Simulation summary

## amorphous In-Ga oxide (In:Ga = 1:5), Ga atom (bonded to 4 O; 3.71 Å from the defect) (the higher in coupling of 2 such) at interstitial H (charge +1; as a hydroxyl; nearest metals Ga at 2.5 Å, Ga at 2.6 Å, In at 2.8 Å, Ga at 2.8 Å and In at 2.9 Å)
DFT-r2SCAN results
remark: such values missed their lab check; a learned potential made the glass
⁷¹Ga quadrupolar coupling constant C_Q: 7.9 MHz
quadrupolar asymmetry parameter ηQ: 0.59

## amorphous gallium zinc oxide with an atomic Ga:Zn ratio of 5:1, Ga atom (bonded to 5 O; to 4 O without the defect; 3.84 Å from the defect) at an O vacancy holding one H (charge -1; as H on metal; the missing O was bonded to 2 Ga and 1 Zn; nearest metals Ga at 1.6 Å, Ga at 1.6 Å, Zn at 2.3 Å, Ga at 2.9 Å and Ga at 3.1 Å)
HSE06 on r2SCAN geometries results
remark: such values missed their lab check; a learned potential made the glass; metals trap two of the electrons
⁷¹Ga quadrupolar coupling constant C_Q: 11.4 MHz